Simulation summary

We ran r²SCAN + spin-orbit coupling on conduction-band electrons in CaO₈Sr₂V₂ (space group R-3m, rhombohedral) and found that its thermoelectric power at 300 K and a carrier density of 1e+18 cm⁻³ is -691 μV K⁻¹, its thermoelectric power at 300 K and a carrier density of 1e+19 cm⁻³ is -493 μV K⁻¹, its thermoelectric power at 300 K and a carrier density of 1e+20 cm⁻³ is -297 μV K⁻¹ and its thermoelectric power at 300 K and a carrier density of 1e+21 cm⁻³ is -118 μV K⁻¹. When AsCu₂P₃Si₂ (space group C2, monoclinic) (600 K) is calculated with r2SCAN, the 50% thermal conductivity accumulation frequency is 50 1/cm and the 90% thermal conductivity accumulation frequency is 115 1/cm.